Simulation summary

formula & symmetry & case & theory & remark & result & measured \\
\hline
rock-salt MgS & Fm-3m & - & GGA-PBE & - & lattice parameter along the a axis 5.230 angstrom; ρ 2.617 g/cm³; average nearest-neighbor distance ⟨d_NN⟩ 2.615 angstrom; average bond length from S to its 6 closest atoms 2.615 angstrom & a = 5.19 Å (NaCl, 298 K), density = 2.68 g/cm³ (pycnometry) \\
ZrSSe & No. 186 & substitutional P on the S site (PS), 1 out of 8 & GFN1-xTB (tight binding) & doubtful: it relaxed to a cell whose proportions differ from the given one's by over 8% & near-Fermi-level density of states (DOS, window half-width ≈ 0.4 eV) 0.575 states/eV per atom & - \\